{"formula": "LiSrSbS3", "sg": "P21/c", "case": "(010) surface, 12.4 Å film", "xc": "DFT-PBE", "ionization energy [eV]": 4.84}
{"formula": "InGa3As3Sb(010) surface", "sg": "Cm", "case": "10.4 Å film", "xc": "DFT-PBEsol", "ionization energy [eV]": 4.84}
{"formula": "tantala(010) surface", "sg": "Cmmm", "case": "19.5 Å film", "xc": "LAK", "ionization energy [eV]": 5.89}
{"formula": "Zn2SSe(11-20) surface", "sg": "R3m", "case": "3.9 Å film", "xc": "PW91", "ionization energy [eV]": 5.96}
{"formula": "GeSiO4", "sg": "P21", "case": "(001) surface, 14.1 Å film", "xc": "DFT-PBEsol", "ionization energy [eV]": 8.08}
{"formula": "CoAlO3(0001) surface", "sg": "R-3", "case": "8.6 Å film", "xc": "DFT-PBEsol", "ionization energy [eV]": 6.76}
{"formula": "trigonal LN(11-20) surface", "case": "7.8 Å film", "xc": "DFT (LDA)", "ionization energy [eV]": 7.34}
{"formula": "Sn2S3Se", "sg": "Cm", "case": "2D slab, 1 layer", "xc": "r2SCAN+rVV10", "remark": "doubtful", "ionization energy [eV]": 6.75}